Task: estimate the r2SCAN with spin–orbit coupling result for Zn$_2$MgF$_6$ (#136).
Answer: valence-band spin splitting 0.00 meV, k-linear spin-splitting coefficient of the valence band 0.00 eV Å, spin-splitting energy ΔE (CB) 0.00 meV and spin-splitting parameter α of the conduction band 0.00 eV Å

Q: What does r2SCAN with spin–orbit coupling give for OsAcH$_5$ (#63)?
A: The valence-band spin splitting is 0.00 meV, the k-linear spin-splitting coefficient of the valence band is 0.00 eV Å, the spin-splitting energy ΔE (CB) is 0.00 meV and the spin-splitting parameter α of the conduction band is 0.00 eV Å.

Task: estimate the r2SCAN with spin–orbit coupling result for Cd$_3$Se$_3$O$_{10}$ (#4).
Answer: valence-band spin splitting 0.00 meV and spin-splitting energy ΔE (CB) 0.00 meV

Task: estimate the r2SCAN with spin–orbit coupling result for Cu$_3$BiSe$_3$ (#148).
Answer: valence-band spin splitting 0.00 meV, k-linear spin-splitting coefficient of the valence band 0.00 eV Å, spin-splitting energy ΔE (CB) 0.00 meV and spin-splitting parameter α of the conduction band 0.00 eV Å

Task: estimate the r2SCAN with spin–orbit coupling result for AlBi3Se6 (Cmc21).
Answer: valence-band spin splitting 3 meV, k-linear spin-splitting coefficient of the valence band 0.13 eV Å and spin-splitting energy ΔE (CB) 600 meV

Task: estimate the r2SCAN with spin–orbit coupling result for AgBiO2 (P21/m).
Answer: valence-band spin splitting 0.00 meV, k-linear spin-splitting coefficient of the valence band 0.00 eV Å, spin-splitting energy ΔE (CB) 0.00 meV and spin-splitting parameter α of the conduction band 0.00 eV Å

Task: estimate the r2SCAN with spin–orbit coupling result for PdSe2 (C2/c).
Answer: valence-band spin splitting 0.00 meV, k-linear spin-splitting coefficient of the valence band 0.00 eV Å, spin-splitting energy ΔE (CB) 0.00 meV and spin-splitting parameter α of the conduction band 0.00 eV Å

Q: What does r2SCAN with spin–orbit coupling give for ZrLa$_3$K$_3$Se$_8$ (#166)?
A: The valence-band spin splitting is 0.00 meV, the k-linear spin-splitting coefficient of the valence band is 0.00 eV Å, the spin-splitting energy ΔE (CB) is 0.00 meV and the spin-splitting parameter α of the conduction band is 0.00 eV Å.

Task: estimate the r2SCAN with spin–orbit coupling result for CsBC$_3$ClF$_9$ (#198).
Answer: valence-band spin splitting 0.00 meV and spin-splitting energy ΔE (CB) 0.00 meV

Q: What does r2SCAN with spin–orbit coupling give for GeN$_2$H$_4$F$_2$ (#12)?
A: The valence-band spin splitting is 0.00 meV, the k-linear spin-splitting coefficient of the valence band is 0.00 eV Å, the spin-splitting energy ΔE (CB) is 0.00 meV and the spin-splitting parameter α of the conduction band is 0.00 eV Å.

Task: estimate the r2SCAN with spin–orbit coupling result for Mg7Si2O8(OH)6 (P63).
Answer: valence-band spin splitting 0.00 meV and spin-splitting energy ΔE (CB) 0.00 meV

Task: estimate the r2SCAN with spin–orbit coupling result for Ba2Si5N8 (Pmn21).
Answer: valence-band spin splitting 1 meV and spin-splitting energy ΔE (CB) 1 meV

Q: What does r2SCAN with spin–orbit coupling give for Ba4Ti3O10 (Fmm2)?
A: The valence-band spin splitting is 0.00 meV and the spin-splitting energy ΔE (CB) is 1 meV.

Task: estimate the r2SCAN with spin–orbit coupling result for ordered Rb$_{0.5}$Na$_{0.5}$InBr$_2$ (#10).
Answer: valence-band spin splitting 0.00 meV, k-linear spin-splitting coefficient of the valence band 0.00 eV Å, spin-splitting energy ΔE (CB) 0.00 meV and spin-splitting parameter α of the conduction band 0.00 eV Å

Q: What does r2SCAN with spin–orbit coupling give for Cs4Rb3KBr8 (R-3m)?
A: The valence-band spin splitting is 0.00 meV, the k-linear spin-splitting coefficient of the valence band is 0.00 eV Å, the spin-splitting energy ΔE (CB) is 0.00 meV and the spin-splitting parameter α of the conduction band is 0.00 eV Å.

Q: What does r2SCAN with spin–orbit coupling give for C$_{18}$H$_{18}$O$_2$S$_2$ (#14)?
A: The valence-band spin splitting is 0.00 meV, the k-linear spin-splitting coefficient of the valence band is 0.00 eV Å, the spin-splitting energy ΔE (CB) is 0.00 meV and the spin-splitting parameter α of the conduction band is 0.00 eV Å.

Task: estimate the r2SCAN with spin–orbit coupling result for KCuTiSe3 (P21/m).
Answer: valence-band spin splitting 0.00 meV, k-linear spin-splitting coefficient of the valence band 0.00 eV Å, spin-splitting energy ΔE (CB) 0.00 meV and spin-splitting parameter α of the conduction band 0.00 eV Å

Q: What does r2SCAN with spin–orbit coupling give for Al$_4$La$_2$Ba$_6$O$_{15}$ (#13)?
A: The valence-band spin splitting is 0.00 meV, the k-linear spin-splitting coefficient of the valence band is 0.00 eV Å, the spin-splitting energy ΔE (CB) is 0.00 meV and the spin-splitting parameter α of the conduction band is 0.00 eV Å.

Q: What does r2SCAN with spin–orbit coupling give for NbCuF$_6$ (#148)?
A: The valence-band spin splitting is 0.00 meV, the k-linear spin-splitting coefficient of the valence band is 0.00 eV Å, the spin-splitting energy ΔE (CB) is 0.00 meV and the spin-splitting parameter α of the conduction band is 0.00 eV Å.

Q: What does r2SCAN with spin–orbit coupling give for AlSiP (R3m)?
A: The valence-band spin splitting is 0.00 meV and the spin-splitting energy ΔE (CB) is 0.00 meV.

Task: estimate the r2SCAN with spin–orbit coupling result for YScO2Te (P21/m).
Answer: valence-band spin splitting 0.00 meV, k-linear spin-splitting coefficient of the valence band 0.00 eV Å, spin-splitting energy ΔE (CB) 0.00 meV and spin-splitting parameter α of the conduction band 0.00 eV Å

Q: What does r2SCAN with spin–orbit coupling give for Cu3NbTe3S (R3m)?
A: The valence-band spin splitting is 11 meV, the k-linear spin-splitting coefficient of the valence band is 0.33 eV Å, the spin-splitting energy ΔE (CB) is 0.00 meV and the spin-splitting parameter α of the conduction band is 0.10 eV Å.

Task: estimate the r2SCAN with spin–orbit coupling result for LaSO$_4$Br (#12).
Answer: valence-band spin splitting 0.00 meV, k-linear spin-splitting coefficient of the valence band 0.00 eV Å, spin-splitting energy ΔE (CB) 0.00 meV and spin-splitting parameter α of the conduction band 0.00 eV Å

Task: estimate the r2SCAN with spin–orbit coupling result for Ba$_{10}$N$_5$Cl$_4$F (#166).
Answer: valence-band spin splitting 0.00 meV, k-linear spin-splitting coefficient of the valence band 0.00 eV Å, spin-splitting energy ΔE (CB) 0.00 meV and spin-splitting parameter α of the conduction band 0.00 eV Å

Task: estimate the r2SCAN with spin–orbit coupling result for K$_5$PPo (#123).
Answer: valence-band spin splitting 0.00 meV, k-linear spin-splitting coefficient of the valence band 0.00 eV Å, spin-splitting energy ΔE (CB) 0.00 meV and spin-splitting parameter α of the conduction band 0.00 eV Å

Task: estimate the r2SCAN with spin–orbit coupling result for CuBC4N4 (P-43m).
Answer: valence-band spin splitting 0.00 meV and spin-splitting energy ΔE (CB) 0.00 meV

Task: estimate the r2SCAN with spin–orbit coupling result for K$_6$Ge$_2$O$_7$ (#14).
Answer: valence-band spin splitting 0.00 meV, k-linear spin-splitting coefficient of the valence band 0.00 eV Å, spin-splitting energy ΔE (CB) 0.00 meV and spin-splitting parameter α of the conduction band 0.00 eV Å

Task: estimate the r2SCAN with spin–orbit coupling result for Be$_2$As$_2$O$_7$ (#15).
Answer: valence-band spin splitting 0.00 meV, k-linear spin-splitting coefficient of the valence band 0.00 eV Å, spin-splitting energy ΔE (CB) 0.00 meV and spin-splitting parameter α of the conduction band 0.00 eV Å

Task: estimate the r2SCAN with spin–orbit coupling result for C$_{11}$H$_{19}$NO$_5$ (#4).
Answer: valence-band spin splitting 0.00 meV and spin-splitting energy ΔE (CB) 0.00 meV

Task: estimate the r2SCAN with spin–orbit coupling result for BiRbGeO$_4$ (#11).
Answer: valence-band spin splitting 0.00 meV, k-linear spin-splitting coefficient of the valence band 0.00 eV Å, spin-splitting energy ΔE (CB) 0.00 meV and spin-splitting parameter α of the conduction band 0.00 eV Å

Q: What does r2SCAN with spin–orbit coupling give for YP3O9 (Cc)?
A: The valence-band spin splitting is 1 meV and the spin-splitting energy ΔE (CB) is 0.00 meV.

Task: estimate the r2SCAN with spin–orbit coupling result for NbYSr$_2$O$_6$ (#12).
Answer: valence-band spin splitting 0.00 meV, k-linear spin-splitting coefficient of the valence band 0.00 eV Å, spin-splitting energy ΔE (CB) 0.00 meV and spin-splitting parameter α of the conduction band 0.00 eV Å